Computed values

TPSS run on TiIrAl5 (P4/mmm) finished: average DOS within approximately ±0.4 eV of the Fermi level = 0.434 states/eV per atom
GGA-PBEsol run on MgTl2SiTe4 (I-42m, tetragonal), (100) face, 16.7 Å film finished: valence band maximum below the vacuum level = 5.26 eV